Calculated properties

According to SevenNet-0 (machine-learned potential), C₄GeSi₃Sn₂ [#156] (remark: doubtful: the cell and its end members may not have kept one structure) has an enthalpy of mixing ΔH_mix from the P3m1 end members Sn₂Si₃C₅ and Sn₂Si₃Ge₅ of 5.166 meV per atom.